{"compound": "zinc-blende magnesium selenide", "system": "(111) in-plane biaxial strain of +2.4%", "method": "PBEsol", "E_strain [meV/atom]": 7.494, "half-trace of the in-plane stress tensor (compression negative) [GPa]": 1.909}
{"compound": "L12 HfPt3", "space_group": "Pm-3m", "system": "-2.25% biaxial strain in the (001) plane", "method": "SevenNet-0 (machine-learned potential)", "lowest Γ-point phonon frequency excluding acoustic modes (imaginary reported as negative) [cm^-1]": 55.68}
{"compound": "CsNaCdSe2", "space_group": "I-4m2", "method": "PBEsol", "Debye temperature (elastic) [K]": 169.2}
{"compound": "Al2B", "space_group": "R-3m", "method": "PBEsol", "formation enthalpy [eV atom⁻¹]": 0.00}
{"compound": "TaAgGa", "space_group": "P4/nmm", "method": "PBEsol", "bulk elastic modulus [GPa]": 134}
{"compound": "α-cristobalite-like carbon dioxide", "method": "PBEsol", "lowest Γ-point phonon frequency excluding acoustic modes (imaginary reported as negative) [cm^-1]": 158.3, "κ_l,avg (300 K) [W m⁻¹ K⁻¹]": 44.72, "lattice thermal conductivity perpendicular to the c axis at room temperature [W m⁻¹ K⁻¹]": 43.99, "c-axis component of the lattice thermal conductivity tensor at room temperature [W m⁻¹ K⁻¹]": 46.19, "average lattice thermal conductivity of the isotopically pure crystal at room temperature [W m⁻¹ K⁻¹]": 44.82}
{"compound": "IrAl7", "space_group": "Cmmm", "method": "PBEsol", "Debye temperature (elastic) [K]": 407.6}
{"compound": "Ca3MgCdAl", "space_group": "I4/mmm", "method": "mBEEF", "formation enthalpy [eV atom⁻¹]": -0.21}
{"compound": "NaLaSnO4", "space_group": "P4/nmm", "method": "PBEsol", "volume [Å^3/atom]": 14.5}
{"compound": "MoCu4Al", "space_group": "Cmmm", "method": "MS-PBEl", "volume [Å^3/atom]": 12.7}
{"compound": "Mg3Zn3Se5Te", "space_group": "P3m1", "method": "r2SCAN", "remark": "without LO-TO splitting", "top zone-centre optical mode [cm^-1]": 328}
{"compound": "Hg2Zn2Se3Te", "space_group": "Cm", "method": "LDA", "remark": "doubtful: it includes the strain energy of another functional's geometry", "formation enthalpy [eV atom⁻¹]": -0.37}
{"compound": "Sc2InAlN4", "space_group": "P4mm", "method": "r2SCAN", "volume [Å^3/atom]": 11.1}
{"compound": "1T-tantalum disulfide", "space_group": "P-3m1", "system": "(0001) in-plane biaxial strain of +2.4%, no out-of-plane cell relaxation", "method": "HSE06+D3(BJ)", "calculated E_gap [eV]": 0.00}
{"compound": "AgZnVO4", "space_group": "I-4", "system": "(100) in-plane biaxial strain of +0.8%", "method": "HISS", "remark": "without LO-TO splitting", "top zone-centre optical mode [cm^-1]": 925}
{"compound": "MgCu2GeTe4", "space_group": "I-42m", "method": "PBEsol", "G_H [GPa]": 19.20, "Hill-averaged Young's modulus [GPa]": 51.23, "C11 [GPa]": 68.22, "C12 [GPa]": 45.24, "C13 [GPa]": 42.80, "C33 [GPa]": 65.66}
{"compound": "SrPtZnAl2", "space_group": "I4mm", "method": "r2SCAN-L", "formation enthalpy [eV atom⁻¹]": -0.67}
{"compound": "cubic lutetium dihydride", "method": "r2SCAN+D3(BJ)-ATM", "DOS near E_F (about ±0.4 eV) [states/eV per atom]": 0.179, "polarization-averaged intraband plasma energy [eV]": 5.293, "product of resistivity and electron mean free path, averaged over directions [10⁻¹⁶ Ω m²]": 13.83}
{"compound": "Zn2CdHgSe4", "space_group": "I-42m", "method": "PBEsol", "volume [Å^3/atom]": 25.2}
{"compound": "Au2Al2Se3Te", "space_group": "C2", "system": "at 6 GPa", "method": "PBEsol", "remark": "doubtful", "direction-averaged optical dielectric constant": 12.41, "polarization-averaged long-wavelength refractive index": 3.522}
{"compound": "delta-hafnium nitride", "system": "(111) in-plane biaxial strain of +2%", "method": "PBEsol", "resistivity ρ at 300 K [μΩ·cm]": 12.3, "experimental value": "unstrained HfN (fcc, Fm-3m): resistivity 33 μΩ cm"}
{"compound": "Ba2SrCaSe4", "space_group": "P2/m", "method": "PBEsol", "lowest Γ-point phonon frequency excluding acoustic modes (imaginary reported as negative) [cm^-1]": 57.75, "direction-averaged optical dielectric constant": 5.638, "κ_l,avg (300 K) [W m⁻¹ K⁻¹]": 4.095, "average lattice thermal conductivity of the isotopically pure crystal at room temperature [W m⁻¹ K⁻¹]": 4.164, "polarization-averaged long-wavelength refractive index": 2.374}
{"compound": "Sc4MoAl3", "space_group": "I4/mmm", "method": "PET-OMat-S (machine-learned potential)", "C44 [GPa]": 74.38, "Poisson's ratio (Hill)": 0.285, "speed of sound (longitudinal, polycrystalline) [km/s]": 5.968, "speed of sound (shear waves, polycrystal) [km/s]": 3.272, "Debye temperature (elastic) [K]": 405.5}
{"compound": "BaSrPdAl", "space_group": "R3m", "method": "r2SCAN", "resistivity ρ at 300 K [μΩ·cm]": 71.5}
{"compound": "Ca2PdPtH8", "space_group": "C2/m", "method": "RPA@r2SCAN", "formation enthalpy [eV atom⁻¹]": -0.39}
{"compound": "Ni3Si", "space_group": "Pm-3m", "method": "HSE12s", "DOS near E_F (about ±0.2 eV) [states/eV per atom]": 0.368, "average band velocity magnitude at E_F [10⁵ m/s]": 2.082}
{"compound": "phenacite-type germanium nitride", "system": "at 15 GPa", "method": "r2SCAN", "volume [Å^3/atom]": 11.5}
{"compound": "K4GaBr5", "space_group": "I4", "method": "PBEsol", "conduction-band effective mass [m_e]": 0.59}
{"compound": "LuNbSi", "space_group": "P4/nmm", "method": "PBEsol+SOC", "DOS near E_F (about ±0.2 eV) [states/eV per atom]": 0.935}
{"compound": "2H-zinc selenide", "system": "(10-10) in-plane biaxial strain of -1.5%", "method": "Stillinger-Weber (force field)", "E_strain [meV/atom]": 3.407, "half-trace of the in-plane stress tensor (compression negative) [GPa]": -1.625}
{"compound": "Sb2S2Se", "space_group": "R-3m", "system": "(0001) in-plane biaxial strain of -2.25%", "method": "rVV10", "remark": "doubtful", "E_strain [meV/atom]": 8.122}
{"compound": "Ga2AsSb", "space_group": "P3m1", "system": "at 4 GPa", "method": "GAM", "remark": "without LO-TO splitting", "top zone-centre optical mode [cm^-1]": 249}